r²SCAN+rVV10 predicts that monoclinic FO3Tc (space group #14) has a hole density of states mass of 8.7 m_e, an effective density of valence states at 300 K of 6.5e+20 per cm³ and a distance to the next valence band of 0.00 eV.

r²SCAN+rVV10 predicts that monoclinic C6H8CdClO3P (space group #15) has a hole density of states mass of 10 m_e, an effective density of valence states at 300 K of 8e+20 per cm³ and a distance to the next valence band of 0.00 eV.

r²SCAN+rVV10 gives monoclinic O2S2Tl2U (space group #12) a hole density of states mass of 1.4 m_e, an effective density of valence states at 300 K of 4e+19 per cm³ and a distance to the next valence band of 0.00 eV.

r²SCAN+rVV10 gives orthorhombic Hf(SO4)2·4H2O (space group #70) a hole density of states mass of 8.6 m_e, an effective density of valence states at 300 K of 6.3e+20 per cm³ and a distance to the next valence band of 0.00 eV.

r²SCAN+rVV10 gives orthorhombic Ba3Hf2S7 (space group #65) a hole density of states mass of 5.5 m_e, an effective density of valence states at 300 K of 3.2e+20 per cm³ and a distance to the next valence band of 0.10 eV.

r²SCAN+rVV10 gives orthorhombic OSn (space group #31) a hole density of states mass of 1.7 m_e, an effective density of valence states at 300 K of 5.6e+19 per cm³ and a distance to the next valence band of 2.21 eV.

r²SCAN+rVV10 gives monoclinic Br2Cl2KNbO (space group #5) a hole density of states mass of 4.2 m_e, an effective density of valence states at 300 K of 2.2e+20 per cm³ and a distance to the next valence band of 0.03 eV.

r²SCAN+rVV10 predicts that orthorhombic C14H12InN5O8 (space group #41) has a hole density of states mass of 5.5 m_e, an effective density of valence states at 300 K of 3.2e+20 per cm³ and a distance to the next valence band of 0.00 eV.

r²SCAN+rVV10 predicts that monoclinic BrRhSe (space group #12) has a hole density of states mass of 2.4 m_e, an effective density of valence states at 300 K of 9.3e+19 per cm³ and a distance to the next valence band of 0.20 eV.

r²SCAN+rVV10 predicts that CdNpBr6 (space group C2/m) has a hole density of states mass of 7.3 m_e, an effective density of valence states at 300 K of 4.9e+20 per cm³ and a distance to the next valence band of its spin of 0.01 eV.

r²SCAN+rVV10 predicts that orthorhombic Cl2InO2Sc (space group #25) has a hole density of states mass of 2.0 m_e, an effective density of valence states at 300 K of 7.2e+19 per cm³ and a distance to the next valence band of 0.57 eV.

r²SCAN+U+rVV10 gives orthorhombic CoMoO6Po (space group #18) a hole density of states mass of 4.1 m_e, an effective density of valence states at 300 K of 2.1e+20 per cm³ and a distance to the next valence band of its spin of 0.29 eV.

r²SCAN+rVV10 gives orthorhombic NaBr·H2O (space group #51) a hole density of states mass of 4.1 m_e, an effective density of valence states at 300 K of 2.1e+20 per cm³ and a distance to the next valence band of 0.00 eV.

r²SCAN+rVV10 predicts that monoclinic CoHS2 (space group #11) has a hole density of states mass of 4.3 m_e, an effective density of valence states at 300 K of 2.3e+20 per cm³ and a distance to the next valence band of 0.02 eV.

r²SCAN+rVV10 gives triclinic HKSe3 (space group #2) a hole density of states mass of 3.9 m_e, an effective density of valence states at 300 K of 2e+20 per cm³ and a distance to the next valence band of 0.40 eV.

r²SCAN+rVV10 gives orthorhombic CrGaSe3 (space group #36) a hole density of states mass of 1.1 m_e, an effective density of valence states at 300 K of 2.9e+19 per cm³ and a distance to the next valence band of its spin of 0.04 eV.

r²SCAN+rVV10 gives monoclinic BiGaTe (space group #6) a hole density of states mass of 1.0 m_e, an effective density of valence states at 300 K of 2.6e+19 per cm³ and a distance to the next valence band of 0.19 eV.

r²SCAN+rVV10 gives monoclinic ClInPbS2 (space group #11) a hole density of states mass of 2.6 m_e, an effective density of valence states at 300 K of 1e+20 per cm³ and a distance to the next valence band of 0.23 eV.

r²SCAN+rVV10 gives monoclinic AgS2Sb (space group #11) a hole density of states mass of 1.7 m_e, an effective density of valence states at 300 K of 5.3e+19 per cm³ and a distance to the next valence band of 0.41 eV.

r²SCAN+rVV10 predicts that triclinic Cu2C4N2H3SCl (space group #2) has a hole density of states mass of 8.3 m_e, an effective density of valence states at 300 K of 6e+20 per cm³ and a distance to the next valence band of 0.01 eV.

r²SCAN+rVV10 predicts that C8H4O4Zn (space group P21/c) has a hole density of states mass of 10 m_e, an effective density of valence states at 300 K of 8e+20 per cm³ and a distance to the next valence band of 0.00 eV.

r²SCAN+rVV10 predicts that CdV2O2F8 (space group P-1) has a hole density of states mass of 14 m_e, an effective density of valence states at 300 K of 1.3e+21 per cm³ and a distance to the next valence band of 0.03 eV.

r²SCAN+U+rVV10 predicts that triclinic MnPO3F·2H2O (space group #2) has a hole density of states mass of 10 m_e, an effective density of valence states at 300 K of 8.3e+20 per cm³ and a distance to the next valence band of its spin of 0.00 eV.

r²SCAN+rVV10 gives triclinic AuF8H2Tl (space group #2) a hole density of states mass of 4.1 m_e, an effective density of valence states at 300 K of 2.1e+20 per cm³ and a distance to the next valence band of 0.84 eV.